Simulation summary

Task: estimate the DFT-r2SCAN result for La4Ir2In5 (P2/m).
Answer: minimum La–Ir interatomic distance 2.86 Å, minimum Ir–In interatomic distance 2.94 Å and distance between nearest indium atoms 3.01 Å

Task: estimate the DFT-r2SCAN result for Y3Pd2Sn3 (Cmcm).
Answer: volume-specific absorption cross-section σ_abs/V of a small sphere in H₂O (400–700 nm) 17 μm²/μm³ and volume-specific absorption cross-section σ_abs/V of a small sphere in H₂O (700–1350 nm) 6.2 μm²/μm³

Task: estimate the r2SCAN+U+rVV10 result for HgMnBr3 (C2/m).
Answer: magnitude of the spin contribution to the manganese magnetic moment in the presence of SOC 4.51 μB

Task: estimate the DFT-r2SCAN result for LaAu2ZnGa2 (P-3m1).
Answer: theoretical band gap 0.00 eV